Relaxed structures from a DFT study of the reaction CH3CH2I* → C2H5* + I* on Mo(110) precovered with 4.5 N(CH3)2 per nm²

They can include metastable forms and reference structures, such as a clean host or a free molecule. Learned potentials proposed many of the starting structures, and made any amorphous part.

A slab (C10H30Mo64N5), relaxed in rev-vdW-DF2 with the first 32 atoms held:
109
Lattice="10.9074 0 0 -3.6358 10.2836 0 0 0 27.5" pbc="T T F"
Mo 0 0 6
Mo 2.727 0 6
Mo 5.454 0 6
Mo 8.181 0 6
Mo -0.909 2.571 6
Mo 1.818 2.571 6
Mo 4.545 2.571 6
Mo 7.272 2.571 6
Mo -1.818 5.142 6
Mo 0.909 5.142 6
Mo 3.636 5.142 6
Mo 6.363 5.142 6
Mo -2.727 7.713 6
Mo 0 7.713 6
Mo 2.727 7.713 6
Mo 5.454 7.713 6
Mo 0.909 1.285 8.226
Mo 3.636 1.285 8.226
Mo 6.363 1.285 8.226
Mo 9.089 1.285 8.226
Mo 0 3.856 8.226
Mo 2.727 3.856 8.226
Mo 5.454 3.856 8.226
Mo 8.181 3.856 8.226
Mo -0.909 6.427 8.226
Mo 1.818 6.427 8.226
Mo 4.545 6.427 8.226
Mo 7.272 6.427 8.226
Mo -1.818 8.998 8.226
Mo 0.909 8.998 8.226
Mo 3.636 8.998 8.226
Mo 6.363 8.998 8.226
Mo 4.526 2.582 10.441
Mo 0.93 5.132 10.446
Mo 3.65 5.134 10.437
Mo 2.721 7.732 10.447
Mo 5.445 7.718 10.447
Mo 1.783 2.601 10.47
Mo 7.255 2.589 10.477
Mo 9.964 2.608 10.483
Mo -1.782 5.105 10.491
Mo 6.389 5.114 10.472
Mo -0.027 7.741 10.481
Mo 8.157 7.729 10.467
Mo -3.607 10.254 10.482
Mo -0.89 10.267 10.457
Mo 1.834 10.276 10.453
Mo 4.558 10.273 10.455
Mo 0.899 1.306 12.531
Mo 3.607 1.293 12.519
Mo 6.382 1.252 12.536
Mo -0.909 6.411 12.539
Mo 1.81 6.448 12.528
Mo 7.298 6.42 12.532
Mo 4.551 6.452 12.535
Mo 9.106 1.274 12.553
Mo 3.656 8.995 12.61
Mo 2.744 3.828 12.671
Mo 5.404 3.879 12.655
Mo 0.926 8.96 12.683
Mo 6.359 9.049 12.702
Mo 0.011 3.871 12.935
Mo 8.105 3.872 12.93
Mo -1.798 9.004 12.897
N 6.408 3.676 14.538
N 1.674 4.135 14.525
N 7.566 8.868 14.508
N -0.221 9.207 14.506
H 3.51 1.091 14.635
N 9.495 3.717 14.604
H 1.697 6.318 14.617
H 6.704 1.534 14.714
H 7.582 6.732 14.704
H 9.236 1.591 14.821
H 0.374 0.639 14.972
H 5.808 5.665 14.996
H -1.412 5.78 15.046
H -0.206 7.172 15.064
C 3.608 0.166 15.25
H 1.674 2.115 15.154
C 1.929 5.404 15.214
C 6.271 2.408 15.261
C 7.41 7.652 15.302
C 9.473 2.497 15.416
H 5.212 2.212 15.488
C 5.935 4.695 15.492
H 2.985 5.483 15.532
C -0.053 8.156 15.516
C -3.454 9.964 15.472
C 1.909 3.108 15.55
C -1.427 4.818 15.572
H 4.612 0.181 15.711
H 6.399 7.603 15.746
H -0.47 2.322 15.916
H 2.969 3.108 15.879
H 4.952 4.399 15.905
H 0.969 8.184 15.948
H 6.439 10.004 15.917
H 2.855 0.286 16.055
H 1.291 5.517 16.114
H 8.153 7.602 16.124
H 6.812 2.425 16.228
H 8.706 2.571 16.205
H 8.572 4.785 16.199
H -0.557 4.76 16.25
H -2.728 9.836 16.3
H 6.626 4.81 16.353
H -0.771 8.291 16.35
H 1.293 3.301 16.451
